r2SCAN run on nitrogen substituting for oxygen in amorphous indium gallium zinc oxide (In:Ga:Zn = 1:3:2), on a threefold-coordinated O site with Ga (1.84, 1.85 Å) and Zn (1.99 Å) neighbors in the pristine host (remark: a learned potential made the glass; not checked against measurements, and a related check on crystals missed; a single hole may be bound too weakly; one site in one model) finished: effective correlation energy U = 0.46 eV
DD-PBE0 run on interstitial O in amorphous InGaZnO4, at a site where it rests at charge 0 as a peroxide ion, with O bonded to In at 2.12 Å, In at 2.16 Å, and O bonded to In at 2.11 Å (remark: a learned potential made the glass; not checked against measurements, and a related check on crystals missed; a single hole may be bound too weakly; one site in one model) finished: effective correlation energy U = -0.32 eV
HSE06 run on a regular Si-Si bond near the interface of SiO2 on Si(001) (model 2), 1.9 Å into the Si from interface 1, at a site bonded to 2 O + 2 Si (remark: one site in one model; this method missed its lab check) finished: effective correlation energy U (charge +1) = -1.18 eV
DD-PBE0 run on amorphous In₂O₃ with one O atom replaced by N, mean across sites (remark: a learned potential made the glass; not checked against measurements, and a related check on crystals missed; a single hole may be bound too weakly) finished: effective correlation energy U = -0.14 eV
r2SCAN run on an N dangling bond (backed by two Si and one Ga) near the interface of Si3N4 on the polar faces of GaN, 1.1 Å into the amorphous Si3N4 from interface 1, the Ga face, (0001), of GaN against Si3N4 (remark: one site in one model; the same calculation in HSE06 missed its lab check) finished: effective correlation energy U (charge 0) = 0.64 eV
r2SCAN run on N-for-O substitution in amorphous Ga-Zn oxide with 5 Ga to every 1 Zn, Ga–O bond distances of 1.85, 1.85 and 1.89 Å at this oxygen site before the defect is introduced (remark: a learned potential made the glass; not checked against measurements, and a related check on crystals missed; a single hole may be bound too weakly; one site in one model) finished: effective correlation energy U = -0.82 eV
HISS run on C on Si's site near the interface of SiO2 on 4H-SiC(1-100), 2.0 Å into the 4H-SiC from interface 1, at a site bonded to 4 C (remark: one site in one model; includes a wider rearrangement of the stack; the same calculation in HSE06 missed its lab check) finished: effective correlation energy U (charge +1) = 1.70 eV
HISS run on dangling bond of C3≡Si• type near the Al₂O₃/4H-SiC(0001) interface, 0.9 Å from the Al₂O₃/4H-SiC(0001) Si-face interface (interface 1), on the 4H-SiC side (remark: one site in one model; the same calculation in HSE06 failed its lab check) finished: effective correlation energy U (charge 0) = 1.07 eV
r2SCAN run on near-interface V_O, SiO₂ on Si-strained Si₀.₇₅Ge₀.₂₅(110), within a-SiO₂, 0.6 Å beyond interface 2, first shell of 2 Si (remark: one site in one model; not converged with the cell's size; the same calculation in HSE06 missed its lab check) finished: effective correlation energy U (charge +1) = -2.63 eV
HSE06 (relaxed in HSE06) run on (O₂)_i in a-InGaO (In:Ga = 2:1), site bordering a void, molecular O₂ with S = 1 for q = 0, O–In bond length 2.46 Å, other O without metal bonds (remark: a learned potential made the glass; not checked against measurements, and a related check on crystals missed; one site in one model) finished: effective correlation energy U = 0.59 eV
TASK run on a Si vacancy near the interface of pseudomorphic Si0.75Ge0.25 on Si(001), 4.8 Å into the Si from interface 1, at a site bonded to 4 Si (remark: one site in one model; the same calculation in HSE06 missed its lab check) finished: effective correlation energy U (charge +1) = 0.06 eV, effective correlation energy U (charge 0) = 0.63 eV, effective correlation energy U (charge -1) = 0.06 eV
HSE06 (relaxed in HSE06) run on peroxide defect formed by hole self-trapping (charge state +2) in amorphous In-Ga-Zn-O (In:Ga:Zn = 1:1:4), on atoms within a few Å of an O site at the VBM, initially bonded to Zn (1.86 Å), Zn (1.89 Å) and In (1.97 Å) (remark: a learned potential made the glass; not checked against measurements, and a related check on crystals missed; one site in one model) finished: effective correlation energy U = -0.33 eV
r2SCAN run on missing O atom near the interface of amorphous HfO₂ with amorphous In₃GaZn₂O₈, a-HfO₂ side, 0.4 Å from interface 1, local coordination 2 Hf + 1 In + 1 Zn (remark: one site in one model; includes a wider rearrangement of the stack; not converged with the cell's size; a lower structure may be missing; the same calculation in HSE06 missed its lab check) finished: effective correlation energy U (charge +1) = -0.66 eV
HISS run on nitrogen substituting for oxygen in amorphous indium gallium zinc oxide (In:Ga:Zn = 5:1:6), where the removed O had bonds to Zn (1.97 and 2.33 Å) and In (2.05 and 2.12 Å) (remark: a learned potential made the glass; not checked against measurements, and a related check on crystals missed; a single hole may be bound too weakly; one site in one model) finished: effective correlation energy U = 0.26 eV
HSE06 run on Si_2O≡Si dangling bond near the Si(001)/Al₂O₃ interface, distance from interface 2 0.6 Å, within Si, underside (001) face adjoining Al₂O₃ (remark: one site in one model; this method failed its lab check) finished: effective correlation energy U (charge 0) = 0.20 eV
DD-PBE0 run on oxygen interstitial (O_i) in amorphous In-Ga oxide with In:Ga = 3:1, site relaxing to a peroxide at q = 0, first O: d(O–In) = 2.11, 2.13 Å, second O: d(O–In) = 2.12 Å, d(O–Ga) = 2.14 Å (remark: a learned potential made the glass; not checked against measurements, and a related check on crystals missed; a single hole may be bound too weakly; one site in one model; includes a lasting rearrangement of the glass) finished: effective correlation energy U = -1.11 eV
HSE06 run on Ga vacancy near the interface of Al2O3 on GaN(0001), 1.6 Å deep in GaN from interface 2, the N-polar (0001̄) face of GaN in contact with Al₂O₃, 4-fold N coordinated (remark: one site in one model; the defect moves or rebonds away from this site; not converged with the cell's size; this method missed its lab check) finished: effective correlation energy U (charge +3) = 0.60 eV
r2SCAN run on nitrogen substituting for oxygen in amorphous indium gallium zinc oxide (In:Ga:Zn = 4:2:3), oxygen position formerly bound to gallium (1.85 Å), zinc (1.87 Å) and indium (2.14 Å) (remark: a learned potential made the glass; not checked against measurements, and a related check on crystals missed; a single hole may be bound too weakly; one site in one model) finished: effective correlation energy U = 0.38 eV
TASK run on Si DB with two Si and one O nearest neighbours near the interface of Si(001)/SiO₂/HfO₂:La, 0.5 Å below the upper SiO₂/Si(001) interface (interface 1), in the Si (remark: one site in one model; the same calculation in HSE06 failed its lab check) finished: effective correlation energy U (charge 0) = 1.11 eV
HISS run on missing O atom near the interface of amorphous SiO₂ with amorphous InGaZnO₄, a-InGaZnO₄ side, 2.2 Å from interface 1, local coordination 1 Ga + 1 In + 1 Zn (remark: one site in one model; a lower structure may be missing; the same calculation in HSE06 missed its lab check) finished: effective correlation energy U (charge +1) = -1.61 eV
r2SCAN run on nitrogen substituting for oxygen in amorphous indium gallium zinc oxide (In:Ga:Zn = 10:1:1), at the oxygen site with four indium nearest neighbours at 2.11, 2.18, 2.20 and 2.44 Å prior to defect formation (remark: a learned potential made the glass; not checked against measurements, and a related check on crystals missed; a single hole may be bound too weakly; one site in one model) finished: effective correlation energy U = -0.44 eV
HISS run on near-interface V_N in a SiO₂/Si₃N₄ stack, within a-Si₃N₄, 1.8 Å beyond interface 1, first shell of 3 Si (remark: one site in one model; the defect moves or rebonds away from this site; the same calculation in HSE06 missed its lab check) finished: effective correlation energy U (charge 0) = 0.10 eV
HSE06 run on N on O's site in amorphous In-Ga-Zn oxide (In:Ga:Zn = 2:1:2), at an O site originally bonded to Zn at 1.97 Å, In at 2.04 Å, In at 2.09 Å (remark: a learned potential made the glass; not checked against measurements, and a related check on crystals missed; a single hole may be bound too weakly; one site in one model) finished: effective correlation energy U = 0.74 eV
HISS run on interstitial H near the interface of pseudomorphic Al0.25Ga0.75N on GaN(0001), 2.7 Å into the GaN from interface 1, the Ga face, (0001), of GaN against Al0.25Ga0.75N, bonded to 1 Ga + 1 N at charge +1, bonded to 3 Ga at charge -1 (remark: one site in one model; the same calculation in HSE06 missed its lab check) finished: effective correlation energy U (charge 0) = -1.84 eV